According to GLLB-SC, Al2InScCu4S4Se4 (space group C2, no. 5) has an effective mass of electrons of 0.21 m_e.

According to r2SCAN, InGaAl4As4P2 (space group Cm) (on the lattice of InGaAl4Sb4P2) has a calculated min. direct gap of 0.692 eV.

At the r2SCAN level, Rb2AsSiH (space group P2_1/m, no. 11) shows a first-shell ⟨d⟩ at the Si site of 1.564 angstrom.

According to HSE06, silver mercury indium sulfide (AgHg2InS4) (space group Pmn2_1, no. 31) has a calculated min. direct gap of 1.027 eV.

At the MACE-MPA-0 (machine-learned potential) level, Ir2NiSn (space group P4/mmm) (remark: without LO-TO splitting) shows a maximum zone-center phonon frequency (no LO-TO splitting) of 193 cm⁻¹.

At the M06-SX level, 2H-barium nickelate (biaxial ε∥ = -2%, (0001) plane) shows a calculated min. direct gap of 3.678 eV.

According to r2SCAN, AgIn2Bi (space group R3m) has an enthalpy of formation of 0.05 eV atom⁻¹.

According to r2SCAN, Zr3As4 (space group I-43d) has a cell volume per atom of 19.5 A^3/atom.